Calculations on Sc<sub>4</sub>CCl<sub>6</sub> [Pbam, #55] with DFT-r2SCAN yield a mean Bader atomic volume of scandium of 10.3 Å3, a mean Bader atomic volume of carbon of 18.9 Å3 and a mean Bader atomic volume of chlorine of 28.2 Å3.

With r²SCAN+rVV10, we obtain for K<sub>4</sub>Tl<sub>2</sub>S<sub>5</sub> [P-1, #2] a mean Bader atomic volume of potassium of 22.4 Å3, a mean Bader atomic volume of thallium of 24.0 Å3 and a mean Bader atomic volume of sulfur of 36.9 Å3.